DFT results

Sodium at the gallium position in wurtzite GaN (space group P63mc) (charge +1, spin 3/2, about C3v symmetry, nucleus: Ga with 4 N at 1.92 to 1.96 Å, 1.96 Å from the atom with the most spin, mean of 3 alike) was studied in DD-PBE0 on HSE06 geometries, where its quadrupole coupling eQVzz/h of ⁶⁹Ga equals 14.6 MHz and its net spin on the atom (in its Voronoi cell) equals -0.003 electrons.